Calculated properties

compound	symmetry	method	result
Ga2AlNAs2	I-4m2, tetragonal	DFT (PBEsol)	minimum optical phonon frequency ω_min at the Γ point (imaginary modes negative) 70.94 1/cm
Mg3CdS4	P-43m, cubic	DFT (PBEsol)	E_f -1.23 eV per atom